| Compound | Space group | Theory | Result |
|---|---|---|---|
| CuTi₄Se₈ | C2/m | r2SCAN+rVV10 | density 5.55 g/cm³; energy above competing phases 5 meV/atom; cohesive energy 4.69 eV/atom; states at Fermi level 0.42 per eV per atom |
| Zr₃Al₂O | P4/mbm | r²SCAN | density 5.40 g/cm³; energy above competing phases 177 meV/atom; cohesive energy 5.67 eV/atom; states at Fermi level 0.23 per eV per atom |
| Ba₆Pt₂Zn | P-31m | r²SCAN | density 5.04 g/cm³; energy above competing phases 36 meV/atom; cohesive energy 3.29 eV/atom; states at Fermi level 0.47 per eV per atom |
| BaCuCdF7 | P21/c | r2SCAN+U | density 5.38 g/cm³; energy above competing phases 6 meV/atom |